Q: What does r2SCAN give for amorphous InGaZnO$_4$ (quenching rate = 270 K/ps) with one O atom replaced by N (charge -1, as a nitride ion, with N bonded to Ga at 1.88 Å, Zn at 2.06 Å, In at 2.07 Å, In at 2.20 Å) (remark: a learned potential made the glass)?
A: The highest local vibrational mode frequency of the defect (harmonic, frozen host) is 754 cm⁻¹ and the atoms-in-molecules (AIM) charge on that nitrogen atom is -1.54 e.